First-principles data

r2SCAN predicts that an O atom (bonded to 2 In, 1 Ga and 1 Zn; 3.92 Å from the defect) at interstitial H (charge +1; as a hydroxyl; nearest metals Zn at 2.4 Å, Zn at 2.5 Å, Ga at 2.6 Å, In at 2.8 Å and Zn at 2.8 Å) in amorphous InGaZnO₄ quenched at 270 K/ps (remark: not checked against measurements; a learned potential made the glass; includes a lasting rearrangement of the glass; without the cell's charged background, about 0.2 eV higher per unit of positive charge; with the core hole its sign may differ) has an initial-state chemical shift of the O 1s binding energy from its mean in the defect-free film of 0.72 eV and an O 1s binding energy shift in the initial-state approximation, relative to the same atom without the defect of 0.08 eV.